Computed values

formula & space group & system & method & remark & result \\
\hline
a-InGaZnO₄ functionalized with OH at 6.9 groups/nm² & - & C atom (in C4H10Al; bonded to 2 H, C and Al; C-C 1.54 Å, C-Al 2.01 Å) of reacted AlEt3 (split into C4H10Al (on O) and C2H5 (on Ga)), 0.86 nm⁻² coverage & HSE06 ΔSCF on r²SCAN+rVV10 geometries & its lab check passed, but had no case like this; one small patch, and a learned potential made the glass; the surface is metastable, as it has a lower form; other products may be lower & binding energy Eb of the carbon 1s level with respect to the vacuum level of the surface without adsorbates (calibrated to one measured line) 288.48 eV \\
zircon-type O₄SiZr & - & missing Zr atom, charge -3, spin 1/2, about Cs symmetry, nucleus: Zr with 8 O at 2.13 to 2.28 Å, 4.59 Å from the atom with the most spin & r²SCAN on HSE06 geometries & this charge is never the stable one; the state is in doubt; the isotropic part lacks core polarization; in a test radical the isotropic part was over 25% off the all-electron value & axial hyperfine parameter b of ⁹¹Zr (defined by A∥ = a + 2b) -0.03 MHz \\
the gas-phase dissociation SiMe2(CF3) → SiMe(CF3) + CH3 & - & - & ωB97M-V//ωB97X-D3(BJ) & not checked against measurements & ΔE_diss(0 K) 2.60 eV \\
4-layer stack of H-MoTe2 in AbA CaC BcB CbC stacking & - & site letters run upward through the stack, cations lowercase and anions uppercase & optB86b-vdW & not checked against measurements & lattice const. (fixed to the 1L value) 3.518 Å; per-interface interlayer cohesive energy 25.30 meV Å⁻²; dipole potential step (upper vacuum relative to lower vacuum) 113.5 mV; out-of-plane dipole moment per unit area P_2D (positive upward) 1.005 pC/m \\
S on the Si site at the (101) twin boundary in MnP-type NiSi & - & one segregated atom for every 1.01 nm² of boundary & RPBE & not checked against measurements & ΔE_seg for the lowest-energy segregation site, bulk NiSi substitutional reference (negative = attractive) -0.25 eV \\
amorphous phase of In-Ga-Zn-O with 5:1:3 cation stoichiometry & - & O atom (neighbours Ga at 1.82 Å (which has 4 O), In at 2.18 Å (6 O), In at 2.21 Å (6 O); 2.76 Å from the defect) at an O vacancy (charge 0; the missing O was bonded to 2 In and 1 Zn; nearest metals In at 1.4 Å, In at 2.1 Å, Zn at 2.2 Å, In at 3.2 Å and Zn at 3.3 Å) & LAK on r²SCAN geometries & such values missed their lab check; a learned potential made the glass & C_Q(¹⁷O) 3.44 MHz; quadrupolar asymmetry 0.52 \\
ZnO (P63mc) with Sb on 6.25% of the Zn sites (2.6×10²¹ cm⁻³) & - & periodic array of neutral dopants, at the undoped r2SCAN lattice, site symmetry 1 & r2SCAN & not checked against measurements; another form is close in energy, and other methods may prefer it & SOC-induced change in EF − E_CBM (undoped host, rigid-band approximation, same electron concentration) 0.000 eV \\
perfect crystal of fcc Cu & - & (113) planes pulled apart along their normal at 0 K, in-plane lattice constrained, no shear, smallest repeat cell with slip ruled out, positive for tension & RPBE & - & tensile stress at 30% strain 17.5 GPa; tensile stress at 33% strain 17.4 GPa; tensile stress at 36% strain 17.3 GPa \\
gaseous Rh(SiH3)(CO)4 & - & - & ωB97X-D3(BJ) & - & μ 1.21 D \\
elementary step MoOCl₂* + * → MoOCl* + Cl* on Mo₅Si₃(110) with Si termination & - & - & rev-vdW-DF2 & the barrier may be too low, as DFT didn't follow the whole path; the saddle is mainly another motion than the bond's breaking & TS Mo···Cl distance (bond cleavage) 3.90 Å; modulus of the imaginary harmonic frequency of the transition structure on a rigid slab 43 1/cm; net charge on the adsorbate at the saddle point (Bader partitioning) -1.38 e; ZPE(TS) − ZPE(reactant state) -0.03 eV \\
m-HfO₂(001) surface hydroxylated with 7.6 bridge-bonded OH per nm² & - & reaction O-H* + O-Hf(C5H5)(NMe2)2* → (O)2Hf(C5H5)(NMe2)* + HNMe2 (later ligand exchange; following O-H* + HfCp(NMe2)3 → O-Hf(C5H5)(NMe2)2* + HNMe2; the grafted Hf is bonded to two O and one OH of the surface), periodic surface cell, 1.06 nm² & rev-vdW-DF2//r²SCAN+rVV10 & not checked against measurements & reaction energy to the separated products 0.00 eV; E_rxn to the isolated products, best site sampled -0.11 eV; ΔE(ads. products), pre-desorption reaction energy -1.19 eV; desorption energy of the volatile product 1.19 eV \\
third transition state in the aqueous oxidation of the Si-Si bond of Si(OSiH3)(SiH3)2-SiH3 (a cluster model of silicon under its native oxide) by HO2⁻ & - & 3 further explicit waters, etchant at 1 mol/L, multistep oxidation; at this point: Si-O forms, Si-Si breaks and O-O breaks & ωB97M-V/SMD//B3LYP-D4 & - & Si-Si Wiberg bond order (bond to the leaving group) 0.67; IAO net charge q(Si) of the central atom 0.72 e; IAO atomic charge on the departing Si atom 0.26 e \\
gas-phase abstraction reaction of NbF₅ with CH₃ to give NbF₄ and CH₃F & - & - & ωB97X-D3(BJ) & - & ΔrS(298 K, 1 bar) 20.4 J/(mol K); vibrational zero-point term in ΔrH 17.1 kJ mol⁻¹ \\
bixbyite In2O3 & Ia-3 & Sr on In's site, S6-symmetric In site, charge -1 & r2SCAN & - & interatomic separation r(Sr-O) for the 6 O atoms closest to Sr 2.42 Å; harmonic strontium–oxygen stretch constant for the 6 closest oxygen atoms 3.6 eV/Å² \\
CuAu-I ordered InGaAs2 & P-4m2 & vacancy of As next to a vacancy of Ga, In and Ga in alternate (001) planes (the real alloy is mostly random), charge -2, atom: Ga with 3 As at 2.41 Å, 3.0 Å from the defect & HSE06 ΔSCF on r²SCAN geometries & such values missed their lab check, which had only other elements; one k-point can split like atoms by about 0.3 eV & Ga 2p core-electron binding energy shift (ΔCEBE) relative to the pristine lattice 0.14 eV \\
clean platinum (111) surface & - & trichloro(cyclopentadienyl)hafnium adsorbed, simulation cell cross-section 1.07 nm² & r²SCAN+rVV10 & its electronic state is in doubt & nearest-neighbour distance from the molecule's Hf to surface Pt 2.56 Å; nearest-neighbour distance from the molecule's Cl to surface Pt 2.37 Å; maximum Hf-Cl bond strain in the molecule on adsorption 11 %; net Bader charge of the adsorbed molecule 0.25 e \\
short-circuited Al(111)/wurtzite Al₀.₆₇Sc₀.₃₃N(0001)/Al(111) capacitor & - & 12 cation layers thick, ordered alloy with zigzag minority-cation chains, fcc Al strained to match the film, abrupt interfaces, single domain, layers numbered from the interface the polarization points away from & r²SCAN+rVV10 & not checked against measurements; an electrode reconstructed & mean Bader charge per cation in cation plane 7 2.23 e; mean Bader charge per cation in cation plane 8 2.23 e; mean Bader charge per cation in cation plane 9 2.23 e; mean Bader charge per cation in cation plane 10 2.23 e; mean Bader charge per cation in cation plane 11 2.23 e; mean Bader charge per cation in cation plane 12 2.06 e \\
isolated neutral Ne–K atom pair & - & ΔE = E_pair − ΣE_atom, lowest electronic state identified & scalar-relativistic PBE0 & not checked against measurements & potential energy of interaction with the atoms 0.4 Å apart 911.1 eV; potential energy of interaction with the atoms 0.45 Å apart 689.4 eV; potential energy of interaction with the atoms 0.5 Å apart 515.5 eV; potential energy of interaction with the atoms 0.6 Å apart 287.6 eV; potential energy of interaction with the atoms 0.7 Å apart 168.5 eV; potential energy of interaction with the atoms 0.8 Å apart 105.0 eV \\
Cl substituting for Al at the coincidence interface of Al-terminated θ-CuAl2(001) with O-terminated α-quartz SiO2(0001) & - & one solute per 1.08 nm² of interface, lattice-matched at 3:5 surface cells with a 15° twist, mismatch strain of 3.5% and -0.4% taken up by SiO₂ & r2SCAN & this method missed its lab check; an idealized interface, with no sites tried inside the SiO2; the partner has distorted; the fracture surfaces are metastable; the conductor would break within itself first; the bare oxygen-rich face may have a lower form & solute-induced change in the work of separation per solute atom in the Rice-Wang model, solute on the CuAl₂ side after fracture (negative = embrittling) -0.29 eV; solute-induced change in the work of separation per unit area, with the solute left on the CuAl₂ fracture surface -0.04 J/m² \\
fragmentation of adsorbed SiH₃Cl into adsorbed SiH₂Cl and one hydrogen adatom on the Si-terminated (112) face of tetragonal MoSi₂ with silicon predeposited at an areal density of 16.9 atoms/nm² & - & cell cross-section 1.24 nm^2 & optB88-vdW//rev-vdW-DF2 & the same calculation in rev-vdW-DF2 missed its lab check on clean surfaces' barriers; the surface itself rearranges; the layer rearranges into a lower form than its reference; the layer has a lower arrangement that the search missed; counts from the reactant's rearranged layer & activation barrier relative to the adsorbed reactant 0.35 eV; transition-state energy relative to the separately adsorbed products 1.66 eV \\
gas-phase dissociation RhCp(CO)(SMe2) → RhCp(SMe2) + CO & - & - & r²SCAN-D4//ωB97X-D3(BJ) & not checked against measurements; a ground state's spin is unsure & ΔE_diss(0 K) 2.68 eV \\
MgO & Fm-3m & interstitial P, in the lowest form on its migration path & r2SCAN & not checked against measurements & lowest diagonal component of the elastic dipole tensor in its principal axes, for charge state -1 and a Fermi level at the valence band edge (positive if it swells the crystal) 33.5 eV; intermediate principal double-force moment of the defect (elastic dipole, positive = expansive), charge -1, Fermi level at the top of the valence band 38.9 eV; P_max(q = -1, EF = E_VBM), largest eigenvalue of the elastic dipole tensor (positive = expansion) 38.9 eV \\
β-Si₃N₄(0001) with surface group densities of 6.0 nm⁻² (OH) and 6.0 nm⁻² (NH) & - & reaction OH* + aniline → NHPh* + H2O, simulation cell cross-section 1.50 nm² & r²SCAN+rVV10 & not checked against measurements; the slab has a lower form & reaction energy to the adsorbed products, relative to the separated reactants 0.32 eV; E(separated products) − E(separated reactants) 0.86 eV; ΔE, separated reactants → separated products, annealed surface 0.45 eV; ΔE_des (gaseous product) 0.53 eV \\
*SiCl₂ → *SiCl + *Cl over Rh(211) & - & - & optB88-vdW//rev-vdW-DF2 & the same calculation in rev-vdW-DF2 missed its lab check & activation barrier relative to the adsorbed reactant 0.02 eV; transition-state energy referenced to the vapour-phase reactant -3.69 eV \\
amorphous indium zinc oxide (In:Zn = 1:3 in atomic ratio) with interstitial hydrogen & - & 153-atom supercell, sample 4, EF at the CBM, referenced to ½H₂ & HISS & a learned potential made the glass; not checked against measurements; includes a lasting rearrangement of the glass & E_form at the most stable site (OH beside 2 trapped e⁻, q = -1) 0.65 eV \\
MoCl5 adsorbed on bare Cu2O(111) & - & coverage 0.81 per nm², reacted: split into MoOCl3 (with O from the surface, on Cu and O) and 2 × Cl (on Cu), 2 Mo-Cl bonds opened & rev-vdW-DF2//r²SCAN+rVV10 & not checked against measurements; the surface is metastable, as it has a lower form; other products may be lower & energy of reactive adsorption from the gas phase, negative for exothermic adsorption -4.49 eV \\
elementary step CH₂N* + * → HCN* + H* on RuAl(100) with Al termination & - & - & harmonic transition-state theory on RPBE//rev-vdW-DF2 & - & log10 kf(200 °C) in s⁻¹ -7.2; log10 kf(300 °C) in s⁻¹ -3.7; log10 kf(400 °C) in s⁻¹ -1.2; log10(k_rev/s⁻¹) at 300 °C, per site at unit coverages 1.7 \\
one Ga atom on free-standing monolayer GaSe with one Se vacancy in the upper face & - & - & r²SCAN+rVV10 & not checked against measurements; may not be converged; a trap on the path costs more to leave & through-layer migration barrier for an atom landing on the upper face, relative to its landing site 2.40 eV; out-of-plane diffusion barrier across the sheet from the bottom side, from the landing site 2.05 eV \\
gas-phase oxidative addition Pt(acac)2 + HCl → PtH(acac)2Cl & - & acac: acetylacetonate & ωB97M-V//ωB97X-D3(BJ) & - & κ_Eck at 100 °C for the highest-lying TS 1; κ_Eck at 200 °C for the highest-lying TS 1; κ_Eck at 300 °C for the highest-lying TS 1; κ_Eck at 400 °C for the highest-lying TS 1 \\
the gas-phase dissociative ionization e⁻ + GaCl(OiPr) → Ga(OiPr)⁺ + Cl + 2 e⁻ & - & - & PBE0-D3(BJ)//ωB97X-D3(BJ) & not checked against measurements & Eth (thermochemical, 0 K) 10.90 eV \\
wurtzite GaN doped with 16.7% Sc on the cation sites, with the dopants aligned in continuous columns along the c axis & - & fully relaxed Ga₄₀Sc₈N₄₈ supercell & HSE06 & - & a lattice parameter 3.244 Å; unit-cell edge c 5.192 Å \\
TiO₂:Ga,Sb (rutile, 1 Ga_Ti + 1 Sb_Ti in 8 f.u.) & - & stress-free orthorhombic cell (Imm2), most stable ordering examined, axes of the rutile prototype with a ≤ b & PBEsol & the same calculation in PBEsol on the r2SCAN+rVV10 structure missed its lab check & electronic dielectric constant along a 6.31; high-frequency dielectric constant along b 6.31; ε∞ (E ∥ c) 7.41 \\